Within PBE0, a neutral Sb-on-Ga antisite in GaSb (supercell of 32 atoms) is found to have a net spin moment of the cell of 0.000 μB and a largest spin moment on one atom of 0.000 μB.

A sheet of WS2 was studied in HSEsol, where its electron affinity equals 3.61 eV.

NiNbO4 (P2/c) was studied in r²SCAN, where its lattice constant a equals 4.524 Å, its lattice constant b equals 5.433 Å, its lattice constant c equals 5.028 Å, its density equals 5.809 g/cm³, its mean distance to the nearest neighbour equals 1.888 Å and its β of the conventional cell equals 94.19 °.

Within PBE+D3(BJ), Sb substituting for Mo in MoSSe (P-3m1) (under -3% of biaxial strain in the (0001) plane (on the ordered crystal's own axes), 1 in 8) is found to have a lattice constant a of 3.115 Å, a lattice constant c of 12.78 Å, a mean distance from the doped site to its 6 nearest neighbours of 2.644 Å and a change in volume per atom of 1.670 %.

Within LDA, the (010) surface plane of monoclinic ordered In0.5Ga0.5Sb (Cm) (t_film = 11.4 Å) (remark: doubtful: it includes the strain energy of another functional's geometry) is found to have a surface energy of 0.52 J/m².

A Zr atom occupying a Ta lattice site in trigonal TaSi2 (P3_112) (1/9 substitution) was studied in PBE, where its density of states within about 0.4 eV of the Fermi level equals 0.281 states/eV per atom.

Within PBEsol, a neutral As-on-P antisite in orthorhombic Mg3PAs (Pmm2) (supercell of 30 atoms) is found to have a mean outward shift of the defect site's first shell of neighbours of 0.041 Å and a largest shift of a host atom of 0.103 Å.

Within LDA, a neutral O-site vacancy (next to 2 Ge) in monoclinic GeSiN2O (Cm) (30-atom host supercell, chemical potentials taken from the elemental phases) (remark: doubtful) is found to have a defect formation energy of 3.61 eV.

MnZn4Se5 (R3m) was studied in r²SCAN, where its largest spin moment on one atom equals 4.420 μB.

Within PBE, the (100) surface plane of tetragonal LaPdRuSn2 (I-4m2) (t_film = 6.7 Å) is found to have a density of states within about 0.2 eV of the Fermi level of 0.553 states/eV per atom.

The (111) surface plane of Ge (H-passivated thin film, t = 6.6 Å) was studied in PBEsol, where its surface energy relative to the bulk and H2 molecules equals 0.304 J/m².

The (11-20) surface plane of trigonal MgCd2SeTe2 (P3m1) (t_film = 6.7 Å) was studied in MACE-MPA-0 (machine-learned potential), where its surface energy equals 0.22 J/m².

Within r²SCAN, a Sb atom occupying a Sn lattice site in hexagonal Cu3Sn (P6_3/mmc) (1/6 substitution) is found to have a density of states within about 0.4 eV of the Fermi level of 0.247 states/eV per atom.

Within r²SCAN, a Pt atom occupying a Pd lattice site in tetragonal SrPd2Ge2 (I4/mmm) (1/10 substitution) is found to have a lattice constant a of 4.395 Å, a lattice constant c of 10.32 Å, a mean distance from the doped site to its 4 nearest neighbours of 2.510 Å and a change in volume per atom of 0.104 %.

Within PBE, monoclinic Sc3InGa2N6 (C2/m) is found to have a volume of 11.3 Å³ per atom.

Within PBEsol, the (100) surface of SrZrO3 (Pnma) (11.6 Å film) is found to have a calculated band gap of 3.59 eV.